{"compound": "Ga vacancy with added H near the interface of amorphous SiO2 on β-Ga2O3(-201)", "system": "2.5 Å from interface 1 on the β-Ga₂O₃ side", "method": "DFT-HSE06", "remark": "one site in one model; this method missed its lab check", "isotropic part of the 17O hyperfine tensor at the atom with the largest spin, charge state -1 [MHz]": -47.5}
{"compound": "interstitial oxygen near the interface between amorphous HfO₂ and the underlying amorphous InGa₃Zn₂O₈", "system": "5.9 Å into the amorphous InGa3Zn2O8 from interface 1, bonded to 1 Ga + 1 O + 1 Zn at charge 0, bonded to 3 Ga at charge -2", "method": "DFT-HSE06", "remark": "one site in one model; the defect moves or rebonds away from this site; its depth differs with its charge; this method missed its lab check", "isotropic part of the 17O hyperfine tensor at the atom with the largest spin, charge state -1 [MHz]": -61.0}
{"compound": "interstitial oxygen near the interface between amorphous Al₂O₃ and the underlying amorphous InGa₃Zn₂O₈", "system": "5.8 Å into a-InGa₃Zn₂O₈ from interface 1, q = +2: 1 O neighbours, q = -2: 1 Ga + 2 In + 1 Zn neighbours", "method": "DFT-HSE06", "remark": "one site in one model; this method missed its lab check", "isotropic part of the 17O hyperfine tensor at the atom with the largest spin, charge state +2 [MHz]": -44.0}
{"compound": "interstitial O near the interface of amorphous HfO2 on amorphous Al2O3", "system": "5.1 Å into the amorphous Al2O3 from interface 2, bonded to 2 O at charge +2, bonded to 3 Al at charge -2", "method": "DFT-HSE06", "remark": "one site in one model; the defect moves or rebonds away from this site; this method missed its lab check", "isotropic part of the 17O hyperfine tensor at the atom with the largest spin, charge state -1 [MHz]": -47.6}
{"compound": "Ga dangling bond (backed by three N) with added OH near the interface of SiO2 on GaN(1-100)", "system": "0.6 Å from interface 1 on the GaN side", "method": "DFT-HSE06", "remark": "one site in one model; its depth differs with its charge; this method missed its lab check", "isotropic part of the 17O hyperfine tensor at the atom with the largest spin, charge state +1 [MHz]": -86.8}
{"compound": "In-site Sn with added F close to the a-HfO₂/a-In₂O₃ interface", "system": "6.6 Å into the a-In₂O₃ from interface 1", "method": "DFT-HSE06", "remark": "one site in one model; the passivant doesn't stay bonded at the defect; this method missed its lab check", "isotropic part of the 17O hyperfine tensor at the atom with the largest spin, charge state +1 [MHz]": -112.1}
{"compound": "interstitial oxygen near the interface between amorphous ZrO₂ and the underlying amorphous Al₂O₃", "system": "a-ZrO₂, 5.3 Å from interface 1, bonding 1 O + 2 Zr (charge +2) / 3 Zr (charge -2)", "method": "DFT-HSE06", "remark": "one site in one model; this method missed its lab check", "isotropic part of the 17O hyperfine tensor at the atom with the largest spin, charge state +1 [MHz]": -45.8}